## SnGe2As3 (#8)
MS1 results
remark: doubtful: it includes the strain energy of another functional's geometry
formation energy per atom: -0.03 eV/atom

## vanadium tin germanide (V6SnGe) (#200)
HSE06 results
DOS within ~0.4 eV of EF: 0.893 states/eV per atom
largest normal-mode wavenumber at the simulation cell's Brillouin-zone center: 285.0 cm-1
alloy formation enthalpy from the Pm-3n parent compounds V3Sn and V3Ge: 24.10 meV per atom

## strontium calcium thallium arsenide (SrCa2Tl2As4) (#12)
WC results
DOS within ~0.2 eV of EF: 0.067 states/eV per atom

## potassium rhodium sulfide (KRhS2) (#164)
HSE06 results
calculated electronic band gap: 2.28 eV

## CaHgCl2 (R-3m), +3.38% shear strain between [0001] and [11-20]
HSE06 results
calculated electronic band gap: 3.60 eV

## BaSeBr (Immm), -1.5% uniaxial strain along [010]
r2SCAN results
minimum optical phonon frequency ω_min at the Γ point (imaginary modes negative): 45.58 cm-1
average ε∞: 3.630
zero-frequency electronic refractive index (directional average): 1.905

## magnesium mercury telluride (MgHgTe2) (#156), at 2 GPa
PBEsol results
minimum optical phonon frequency ω_min at the Γ point (imaginary modes negative): 19.17 cm-1
average lattice thermal conductivity at 300 K: 1.085 W/m·K
phonon thermal conductivity κph in the plane normal to c at 300 K: 1.212 W/m·K
c-axis lattice thermal conductivity at 300 K: 0.831 W/m·K
directionally averaged lattice thermal conductivity at 300 K without isotope scattering: 1.088 W/m·K

## AgCuAl4 (P4/mmm)
r2SCAN results
length of lattice vector a: 4.105 Å
c lattice constant: 6.080 Å
calculated density: 4.527 g/cm³
mean NN distance: 2.504 Å
average bond length from Al to its 10 closest atoms: 2.792 Å

## W2Nb intermetallic (#65)
HSE06 results
calculated electronic band gap: 0.00 eV

## Ba2Zn2SiPb (#38)
HSE06 results
calculated electronic band gap: 0.00 eV

## lanthanum scandium aluminum nitride (LaSc2Al3N6) (#156), on the lattice of YSc2Al3N6
PBEsol results
calculated electronic band gap: 0.00 eV

## lithium iodide (LiI) (#164)
HSE06+BSE results
BSE refractive index at 589 nm: 2.041
lab value: LiI (Fm-3m): refractive index = 1.955 (at 589 nm, 298 K)

## calcium platinum nitride (CaPtN) (#131)
SevenNet-l3i5 (machine-learned potential) results
formation energy per atom: -0.75 eV/atom

## Ag2CdSiSeTe3 (#8), -3.6% biaxial strain in the (100) plane
PBEsol results
volume per atom: 27.8 A^3/atom

## CaHe2HfF6 (#225)
r2SCAN results
remark: without LO-TO splitting
maximum zone-center phonon frequency (no LO-TO splitting): 639 cm-1

## ytterbium palladium silicide (YbPd2Si2) (#139)
PBEsol results
remark: 4f levels left out
calculated electronic band gap: 0.00 eV
lab value: band gap = 0 eV (ThCr2Si2 type, a metal, no gap)